Computed values

(11-20)-oriented ZnMgSe2 surface (P3m1), slab thickness = 8.3 Å | DFT (r2SCAN) | ionization energy 6.30 eV